Calculated properties

orthorhombic MgLa2 (Cmcm, no. 63), (001)-oriented surface, 5.7 Å film / vdW-DF (remark: doubtful: it includes the strain energy of another functional's geometry) / surface energy 0.80 J/m²
InGa3P2As2 (Cm), (010) surface, 6.0 Å film / DFT-r2SCAN / calculated band gap 0.67 eV
monoclinic GeSi5 (P21/m, no. 11), (010)-oriented surface, 5.8 Å film, hydrogen-capped / r2SCAN+rVV10 / ionization potential 4.94 eV
Ir7Cu (Fm-3m), Au substituting for Cu, 1 in 4 / vdW-DF-cx / density of states within about 0.4 eV of the Fermi level 1.203 states/eV per atom